DFT results

[PBEsol ΔSCF on HSE06 geometries] nitrided SiO2/Si(001), Si atom (bonded to 1 O at 1.68 Å and 2 Si at 2.40 Å; 2.5 Å from the defect's centre; 1.3 Å into the Si from the interface) at a regular Si-Si bond with added H (charge -1; 1.2 Å into the Si from the interface) in a stack (remark: atoms' shifts narrowly missed their lab check; one small model of the interface; atoms move off their sites; the frozen core made Si's shifts 12% too large in test molecules): ΔBE (Si 2p, same atom, with defect minus without) = -0.94 eV, ΔEB^initial(Si 2p) vs. the same atom without the defect = -0.84 eV, final-state term of ΔEB(Si 2p) relative to the same atom in the defect-free model = -0.10 eV